Simulation summary

unsupported 4-cation-layer Hf0.5Zr0.5O2 (-111) slab cleaved from the monoclinic P21/c phase, Hf and Zr in alternate planes, bare / one-shot HSE06 on r2SCAN+rVV10 orbitals and geometries (remark: not checked against measurements; the k-mesh can miss a band edge) / ionisation energy (mean of both faces): 7.59 eV / Eea averaged over the two sides: 2.34 eV / calculated E_gap (counting any surface states): 5.24 eV
slab model of the tetragonal HfO2 (101) surface (P42/nmc, free-standing, 5 cation layers), indexed on a 3.6 × 3.6 × 5.2 Å cell, 1×2 cell, bare / r2SCAN+rVV10 (remark: not checked against measurements; it may have no barrier to the lower form; only metastable; the k-mesh can miss a band edge) / ionisation energy (mean of both faces): 7.29 eV / Eea averaged over the two sides: 2.33 eV / calculated E_gap (counting any surface states): 4.95 eV
Pca2_1 ZrO2 (011) slab in vacuum (8 cation layers), polar axis c, at +3% biaxial strain, with 1 × (OH⁻ added on the positive face and H⁺ added on the negative face) per 40 Å² cell / r2SCAN+rVV10 (remark: not checked against measurements; sensitive to the arrangement of H; the k-mesh can miss a band edge) / ionisation potential at the positive polar surface: 7.00 eV / IP on the negative side of the polarization: 5.32 eV / Eea (positively polarised face): 3.51 eV / Eea (negatively polarised face): 1.83 eV / calculated E_gap (counting any surface states): 3.49 eV